Task: estimate the HSE06 result for a (10-10) film of Hf3RhCo2Al3 (about 12 Å thick (on the ordered crystal's own axes), with Nb for the outermost Hf).
Answer: density of states within about 0.2 eV of the Fermi level 0.507 states/eV per atom

Q: What does HSE06 give for a tetragonal Mn4RhCo3(100) slab (I4/mmm) (8.1 Å film)?
A: The density of states within about 0.2 eV of the Fermi level is 0.347 states/eV per atom, the spin polarisation near the Fermi level is -36.26 % and the largest spin moment on one atom is 4.034 μB.

Task: estimate the r2SCAN result for neutral tin on the lanthanum site in tetragonal LaSnSe (P4/nmm) (24-atom cell, from the pure elements).
Answer: defect formation energy 4.64 eV

Task: estimate the PBEsol result for a trigonal MgYNi2Si2(11-20) slab (P-3m1) (6.0 Å film).
Answer: density of states within about 0.2 eV of the Fermi level 0.648 states/eV per atom